Calculated properties

Formula  Space group  Case  Method  Remark  Result
TiMnPd14  P4/mmm  neutral H_i, 32 atoms per supercell  PBEsol  -  density of states within about 0.4 eV of the Fermi level 1.024 states/eV per atom; spin polarisation near the Fermi level 0.47 %; net spin moment of the cell 9.123 μB; largest spin moment on one atom 3.833 μB
TlGeI3  Pnma  (010) surface, 4.3 Å film  PBEsol  -  calculated smallest direct gap 2.426 eV
Sm3SbO3(001) surface  C2/m  10.5 Å thick  PBEsol  -  density of states within about 0.2 eV of the Fermi level 3.787 states/eV per atom; spin polarisation near the Fermi level 98.60 %; largest spin moment on one atom 5.134 μB
HfW11Mo9C21  P31m  -  HSE06  -  density of states within about 0.4 eV of the Fermi level 0.176 states/eV per atom
Mg5AgSn4  P4/mmm  neutral Mg-on-Sn antisite (site 1 of 2), 40-atom cell, from the pure elements  PBEsol  doubtful  formation energy 0.14 eV
In3GaSe2S2  Pm  -  r²SCAN+D3(BJ)  -  lattice constant a 6.720 Å; lattice constant b 3.858 Å; lattice constant c 8.514 Å; density 4.950 g/cm³; mean distance to the nearest neighbour 2.492 Å; β of the conventional cell 104.8 °
In4P3As  -  (11-20)-oriented film, approximately 10 Å thick, {110} in cubic notation, with antimony replacing the outermost arsenic  HSE06  -  ionization energy 5.43 eV
Sc4AgZn  P4/mmm  -  PBEsol  without LO-TO splitting  highest zone-center phonon 193 cm⁻¹
rock-salt ScS  Fm-3m  Hf substituting for Sc, 1 in 16  r2SCAN  -  density of states within about 0.4 eV of the Fermi level 0.542 states/eV per atom
T2-Ta5B2Si  -  neutral B_i, 32 atoms per supercell  HSE06  -  density of states within about 0.4 eV of the Fermi level 0.221 states/eV per atom
Cu2RhTi2Al  I4/mmm  -  rMS-RPBEl  -  density of states within about 0.4 eV of the Fermi level 0.794 states/eV per atom
Sr6Se2Te3S  Cm  -  r²SCAN+SOC  doubtful: it includes the strain energy of another functional's geometry  formation energy -2.19 eV per atom